ωB97M-V/SMD//B3LYP-D4 gives the first transition state in the aqueous cleavage of the Zn-O bond of Zn(OH)(H2O)2-OSn(OH)3 (a cluster model of an oxide of In, Ga, Zn or Sn, such as IGZO or ITO) by HCl (3 further explicit waters, etchant at 1 mol/L, its parts already together, a path on which the metal first binds the new group; at this point: Zn-Cl forms) a Wiberg index of the scissile Zn–O bond to the leaving group of 0.18.